Formula; Case; Theory; Fluorine–silicon bond distance in the defect center [Å]
zircon-type hafnium(IV) silicate; Y–F complex (Y_Hf–F_O), q = 0, point group Cs; HSE06 at r²SCAN's lattice; 1.649